Calculated properties

We ran PBEsol on LaLuO3 (Pnma) (-1% uniaxial strain along [100]) and found that its volume is 14.3 Å³ per atom.